Computed values

We ran HSE06 on a neutral Mg vacancy (site 2 of 2) in Mg₃HgS₄ [Cmmm, No. 65] (supercell size: 32 atoms) and found that its calculated widest DOS gap near the Fermi level EF is 1.631 eV and its calculated gap between the highest occupied and lowest unoccupied levels is 0.000 eV. When Sr at the Ti position (site 2 of 2) in D024 TiPd₃ (1-in-12 replacement) is calculated with PET-OMat-S (machine-learned potential), the substitutional energy is 1.16 eV. When Si at the S position in 2H-tungsten(IV) sulfide [P6₃/mmc, No. 194] (1-in-16 replacement) is calculated with r2SCAN+D3(BJ) (remark: doubtful: the moment doesn't fit the electron count, so bands are partly filled on this k-mesh), the net spin magnetization integrated over the cell is 0.875 μ_B and the maximum atom-resolved spin moment is 0.284 μ_B. When a 2D slab of Sn₂SSe₃ [P2/m, No. 10] (1-layer slab) is calculated with rev-vdW-DF2, the ΔHf is -0.30 eV/atom. We ran r2SCAN on a neutral Sr vacancy in CsSrN₉ [C2/c, No. 15] (supercell size: 44 atoms) and found that its calculated widest DOS gap near the Fermi level EF is 3.989 eV and its calculated gap between the highest occupied and lowest unoccupied levels is 0.290 eV. When a neutral W vacancy (site 2 of 2) in TaW₄Ir₅ [P4/mmm, No. 123] (40-atom simulation cell, with respect to the elemental phases) is calculated with PBEsol, the energy of formation is 3.27 eV. We ran r2SCAN+rVV10 on the (110) surface of Mn₂FeSn [F4̄3m, No. 216] (4.2 Å thin film) and found that its average DOS within approximately ±0.2 eV of the Fermi level is 0.597 states/eV per atom, its spin polarization near the Fermi level is -50.59 % and its maximum atom-resolved spin moment is 4.207 μ_B. When a neutral N-on-C antisite (next to 3 Hf and 3 Ta) in Hf2TaC2N [P3m1] (54-atom cell) is calculated with rMS-RPBEl, the average DOS within approximately ±0.4 eV of the Fermi level is 0.259 states/eV per atom. We ran PBEsol on Br at the O position (site 1 of 7) in Ba₃V₄O₁₃ [C2/c, No. 15] (1-in-26 replacement) and found that its substitutional energy is 3.97 eV. We ran PBEsol on the (100) surface of EuCoGe3 [I4mm] (4.2 Å film) and found that its γ_surf is 1.21 J m-2. When the (110) surface of Sc₂NO [C2/c, No. 15] (9.5 Å thin film) is calculated with r2SCAN, the work function is 3.32 eV. When the (100) surface of Fe₇Ga₃ [C2/m, No. 12] (12.7 Å thin film) is calculated with r2SCAN+rVV10, the magnetic moment per atom is 1.75 μB/atom. When a neutral Sn vacancy (next to 2 Ge and 2 Si) in SnGe₆Si [Cm, No. 8] (supercell size: 32 atoms) is calculated with HSE06, the average DOS within approximately ±0.4 eV of the Fermi level is 0.116 states/eV per atom. We ran r2SCAN on vanadium at the Al position in tetragonal Pt₃Al [P4/mbm, No. 127] (1-in-8 replacement) and found that its average DOS within approximately ±0.4 eV of the Fermi level is 0.522 states/eV per atom. We ran LDA on Co2Pt3Ni [P4/mmm] (remark: doubtful: it includes the strain energy of another functional's geometry) and found that its ΔHf is -0.06 eV/atom. We ran r2SCAN on the (010) surface of Ca₃Ni₂Ga₃ [C2/m, No. 12] (4.1 Å thin film) and found that its mean distance to the closest neighbouring atom is 2.599 angstrom, its film thickness (nucleus to nucleus) is 3.417 angstrom and its minimum interatomic distance is 2.341 angstrom. We ran optPBE-vdW on Zr₄PtCu [I422, No. 97] and found that its calculated Eg is 0.00 eV. When CdAlSbSe [R3m] is calculated with mBEEF, the calculated smallest direct gap is 1.088 eV. We ran r2SCAN on a (110) thin film of AuAg₄ (~9 Å thick ({210} of the parent cubic lattice)) and found that its average DOS within approximately ±0.2 eV of the Fermi level is 0.295 states/eV per atom. We ran v2-sregTM on ScNbFeSiGe [Cm, No. 8] and found that its calculated Eg is 0.00 eV. We ran r2SCAN on the (10-10) surface of AuCu2Sn3 [P-3m1] (7.3 Å film) and found that its calculated Eg is 0.00 eV. We ran r2SCAN+rVV10 on the (110) surface of YZr₄Ru₅ [P4/mmm, No. 123] (9.2 Å thin film) and found that its work function is 4.22 eV. We ran LDA on BeZnCuGaSe₄ [I4̄, No. 82] (remark: doubtful: it includes the strain energy of another functional's geometry) and found that its ΔE_mix vs. I4̄2m Be₂CuGaSe₄ and I4̄2m Zn₂CuGaSe₄ is -3.092 meV/atom. When Hf at the Ti position (site 2 of 3) in Ti₅MoCo₄ [P4/mmm, No. 123] (1-in-20 replacement) is calculated with N12 (remark: doubtful: it includes the strain energy of another functional's geometry), the substitutional energy is -0.01 eV. We ran HISS on HfTiPt2Se8 [C2] and found that its calculated Eg is 1.01 eV. When PrRuSi₂ [P2₁/m, No. 11] is calculated with PBEsol, the average DOS within approximately ±0.2 eV of the Fermi level is 2.109 states/eV per atom, the spin polarization near the Fermi level is 78.92 % and the maximum atom-resolved spin moment is 1.936 μ_B. When the (001) surface of KICl₂ (potassium iododichloride) [C2/c, No. 15] (13.0 Å thin film) is calculated with PBEsol, the conduction band minimum below the vacuum level is 3.96 eV. When the (110) surface of Fr₂NaAsBr₆ [Fm3̄m, No. 225] (7.8 Å thin film) is calculated with GAM, the ionization energy is 5.87 eV. We ran HSE12s on Al2S2Se [C2/m] and found that its calculated Eg is 2.85 eV. We ran HSE03 on the (11-20) surface of ScZrSnC [P-6m2] (5.0 Å film) and found that its work function is 3.21 eV. When a neutral As self-interstitial in Sr₂Pd₃AsP₂ [Immm, No. 71] (supercell size: 32 atoms) is calculated with BEEF-vdW, the average DOS within approximately ±0.4 eV of the Fermi level is 0.343 states/eV per atom. When U2SiGeO8 [I-4] is calculated with r2SCAN, the magnetic moment per atom is 0.33 μB/atom.